According to PET-OMAD-S (machine-learned potential), BePbAsP (R3m) (remark: doubtful: the cell and its end members may not have kept one structure) has an energy of mixing from BePbAs2 and BePbP2 in the R3m structure of 17.50 meV/atom.